crystal	space group	case	theory	volume per atom [Å^3/atom]
La3Ag2NiGa2Sn	Amm2	-	r2SCAN+rVV10	23
MgSe2	P-3m1	-	DFT-LDA	21
MgTa3Fe8	R3m	-	r²SCAN	13
Sn₁₃C	#119	at 2 GPa	PET-MAD-S 1.6 (machine-learned potential)	31